Calculated properties

## amorphous indium zinc oxide with an atomic In:Zn ratio of 1:2, hydroxyl's O at an O vacancy holding two H (charge +2)
HSE06 on r2SCAN geometries results
remark: such values missed their lab check; a learned potential made the glass
¹⁷O C_Q magnitude (mean of 7 sites): 5.47 MHz
smallest absolute ¹⁷O NQCC (C_Q) of 7 oxygen sites: 4.37 MHz
max abs(C_Q) of ¹⁷O over 7 sites: 6.48 MHz
1σ variation over 7 sites in the unsigned ¹⁷O NMR quadrupolar coupling C_Q: 0.79 MHz